Calculated properties

formula; symmetry; system; functional; substitution energy E_sub [eV]
Mg4Sc3Ag; P4/mmm; titanium at the scandium position (14-fold site), sublattice concentration 1/12; GGA-PBEsol; 0.68